When CaTiN2 (space group P4/nmm) is calculated with a calculation of effective masses (r2SCAN on HSE06's structure, without spin-orbit coupling), the hole mass in the heaviest direction is 1.76 mₑ, the holes' distance to the next band at their edge is 0.00 eV, the electrons' least distance to the next band, among the states near their edge is 1.67 eV and the holes' least distance to the next band, among the states near their edge is 0.00 eV.
We ran r2SCAN+rVV10 on Ba2GaO3F (space group I4mm) and found that its volume is 15.3 Å³/atom.
We ran r²SCAN on sodium aluminum tetrafluoride (NaAlF4) (space group No. 63) and found that its density is 2.95 g/cm³, its energy above competing phases is 2 meV/atom and its cohesive energy is 4.98 eV/atom.
We ran HSE on CuZn2AlS4 (space group I-4) and found that its energy of formation is -0.97 eV/atom.